Simulation summary

amorphous Ga-Zn oxide (Ga:Zn = 2:1), Ga atom (bonded to 4 O; 3.54 Å from the defect) at interstitial H (charge -1; as a hydroxyl; nearest metals Zn at 2.4 Å, Ga at 2.4 Å, Ga at 2.4 Å, Zn at 2.5 Å and Ga at 2.6 Å) by HSE06 on r2SCAN geometries (remark: such values missed their lab check; a learned potential made the glass; metals trap two of the electrons; includes a lasting rearrangement of the glass; the sign means little, as η is near 1) => C_Q (e²qQ/h) of ⁷¹Ga 14.4 MHz
amorphous-phase Ga2O3, Ga atom (bonded to 5 O; 3.93 Å from the defect) at interstitial H (charge -1; as H on metal; nearest metals Ga at 1.6 Å, Ga at 2.3 Å, Ga at 3.0 Å, Ga at 3.1 Å and Ga at 3.2 Å) by LAK on r2SCAN geometries (remark: such values missed their lab check; a learned potential made the glass; usually not the lowest form at this charge) => C_Q (e²qQ/h) of ⁷¹Ga -24.8 MHz
amorphous In-Ga oxide (In:Ga = 1:2), Ga atom (bonded to 4 O; 3.10 Å from the defect) at interstitial H (charge +1; as a hydroxyl; nearest metals Ga at 2.5 Å, In at 2.6 Å, Ga at 2.6 Å, In at 2.7 Å and In at 2.9 Å) by HSE06 on r2SCAN geometries (remark: such values missed their lab check; a learned potential made the glass) => C_Q (e²qQ/h) of ⁷¹Ga -22.9 MHz
non-crystalline In–Ga–Zn oxide with [In]:[Ga]:[Zn] = 1:4:1, Ga atom (bonded to 4 O; 3.56 Å from the defect) at an O vacancy holding one H (charge -1; as H on metal; the missing O was bonded to 3 Ga; nearest metals Ga at 1.7 Å, Ga at 1.7 Å, Ga at 1.7 Å, Ga at 3.5 Å and Ga at 3.7 Å) by r2SCAN (remark: such values missed their lab check; a learned potential made the glass; metals trap two of the electrons, and in HSE06 such forms are almost never as stable as charge +1) => C_Q (e²qQ/h) of ⁷¹Ga -16.4 MHz, EFG asymmetry parameter η 0.56